Computed values

Formula, Symmetry, System, Functional, Remark, Result, experimental value
C4H9NO4Se, Pc, pressure: 3 GPa, HISS, -, theoretical energy gap 5.60 eV, -
Ir3SiO8, Immm, on the lattice of Ir3RuO8, DFT-LDA, -, theoretical energy gap 0.00 eV, -
Co1 Nb15, Cmmm, uniaxial strain ε = -1.6% along [010], r2SCAN meta-GGA, -, atomic volume 17.4 Å^3/atom, -
Hf4 Ta3, I4/mmm, -, HSE06 hybrid DFT, -, atomic volume 20.7 Å^3/atom, -
selenium, Cmme, pressure: 4.5 GPa, optPBE-vdW, doubtful: the cell's symmetry or starting geometry may have kept it from a lower structure, theoretical energy gap 0.00 eV, Se (P3121) at ambient pressure: band gap 1.86 eV
Co5AlCu, I4mm, +0.8% biaxial strain in the (001) plane, DFT (PBEsol), -, unit-cell parameter a 2.577 angstrom; unit cell dimension c 22.95 angstrom; density ρ 8.392 g/cm^3; avg. NN distance r_NN 2.421 angstrom; smallest first-neighbour distance of aluminum 2.451 angstrom; longest Al bond length in the first coordination shell 2.577 angstrom, -
Al1 Cu2 In1 Se4, Fmm2, -, HSE06 hybrid DFT, -, median photon energy of the optical transitions 5.658 eV, -
Ba1 Cs2 S4 Zn2, C2/m, -, SevenNet-0+D3(BJ) (machine-learned potential), -, atomic volume 29.1 Å^3/atom, -
Co3AgAl4, Im-3m, -, PBEsol+SOC, -, net magnetic moment μ 0.14 μB per atom, -
H5NCl2, Imm2, -, rev-vdW-DF2, -, heat of formation -0.62 eV per atom, -
strontium oxide, P63/mmc, -, MS0, -, average electron effective mass 0.73 m_0, "SrO (Fm-3m): electron mass 0.77 m_e (polaron, Hall mobility)"
cubic perovskite barium metasilicate, Pm-3m, -, GAM, without LO-TO splitting, ω_max(Γ) 470 cm-1, -
Gd4SnPTe2, P2/m, P2/m order with 46% unlike pairs, DFT (PBEsol), -, unit-cell parameter a 7.394 angstrom; unit-cell edge length b 4.240 angstrom; unit cell dimension c 7.463 angstrom; density ρ 7.766 g/cm^3; avg. NN distance r_NN 2.953 angstrom, -
SnNb2O6, C2/c, -3.6% uniaxial strain along [100], HSE06 hybrid DFT, -, theoretical lowest direct band-gap energy E_dir 2.575 eV, -
Co1 Ga2 Sc2, Amm2, -, DFT (PBEsol), -, density of states within about 0.2 eV of the Fermi energy 0.690 states/eV per atom, -
Hf4Ni4BiSb3, Amm2, -, HSE06+D3(BJ), -, density of states within about 0.4 eV of the Fermi energy 0.452 states/eV per atom, -
B1 Fe1 Ni2, Pnma, "under biaxial strain of +1.5% in the (001) plane, other dimensions fixed", DFT-LDA, -, density of states within about 0.4 eV of the Fermi energy 0.818 states/eV per atom; spin polarization near the Fermi level -48.39 %; maximum local spin moment 2.294 μ_B, -
VWFe4, F-43m, -, PBEsol+DMFT, -, maximum PM-phase persistent d-shell moment 0.795 μ_B; largest instantaneous d-electron local moment 1.990 μ_B; quasiparticle mass renormalisation 1.929, -
SrRhO3, Imma, -, HSE06 hybrid DFT, -, maximum local spin moment 0.589 μ_B, -
Zr3FeSe6, R-3, -, N12, -, density of states within about 0.2 eV of the Fermi energy 0.466 states/eV per atom; maximum local spin moment 0.000 μ_B, -
gallium tantalate, P1, -, r2SCAN meta-GGA, -, average electron effective mass 1.44 m_0, -
Cr1 Mn1 Ta2, Fm-3m, -, RPA@PBEsol, doubtful: it includes the strain energy of another functional's geometry, heat of formation -0.15 eV per atom, -
lead diselenide, Pbcn, -, r2SCAN meta-GGA, doubtful, optical extinction coefficient at a wavelength of 589 nm 1.114, -
Au1 Hg1 Sc1, Cmcm, -, WC, doubtful: it includes the strain energy of another functional's geometry, E − E(P-62m) -34.50 meV/atom, -
Au2 Ni1 Sn4, C2/m, -, MACE-MPA-0 (machine-learned potential), -, bulk modulus B_0 68 GPa, -
Ge2 Se1 Te1, P21/m, -, r²SCAN+rVV10, -, m_h* (harmonic average over directions) 0.189 m_0, -
TaCo4Ge5, P4/mmm, -, optB86b-vdW, -, net magnetic moment μ 0.22 μB per atom, -
Sn2 Te3, P1, +1% (001) biaxial strain, HSE06 hybrid DFT, -, unit-cell parameter a 6.571 angstrom; unit-cell edge length b 6.660 angstrom; unit cell dimension c 9.420 angstrom; density ρ 6.024 g/cm^3; avg. NN distance r_NN 2.874 angstrom; smallest first-neighbour distance of tin 2.919 angstrom, -
Al7 Co2 Ni3 Pt2, P4/mmm, constrained to the Ir2Pt2Ni3Al7 lattice, MACE-MPA-0 (machine-learned potential), -, Hill shear modulus 49.29 GPa; VRH Young's modulus 131.9 GPa; C11 185.7 GPa; C12 103.8 GPa; C13 124.0 GPa; C33 149.4 GPa, -
Se1 Sn1 Te4 Zn4, I4/mmm, -, DFT (PBEsol), -, density of states within about 0.2 eV of the Fermi energy 0.311 states/eV per atom, -
C3 I3 P3, R-3c, pressure: 3 GPa, r²SCAN+D3(BJ), -, atomic volume 23.4 Å^3/atom, -
Bi2 Zn1, P-3m1, +5.4% [1-100]/[0001] shear strain, DFT (PBEsol), -, average electron speed at the Fermi level 7.756 10⁵ m/s; shearing stress 1.377 GPa, -